- Ba$_{3}$Pt$_{7}$Cu$_{2}$ (R$\bar{3}$m): r2SCAN intensity reflection coefficient at 450 nm 52 %, intensity reflection coefficient at 550 nm 56 %, intensity reflection coefficient at 633 nm 60 %, intensity reflection coefficient at 650 nm 60 %
- Li$_{3}$PuSe$_{3}$ (R$\bar{3}$): r2SCAN average volume per atom 23.1 Å3/atom
- PbAcInCl$_{6}$ (P4$_{2}$nm): r2SCAN+rVV10 V$_{zz}$ at the Ac nucleus 11.9 ×10²¹ V/m², Ac-site field-gradient asymmetry parameter 0.78
- Pd$_{3}$Au$_{2}$Bi (Cmmm): r2SCAN mean imaginary dielectric constant ε₂ due to interband transitions at wavelengths of 800 to 2500 nm 41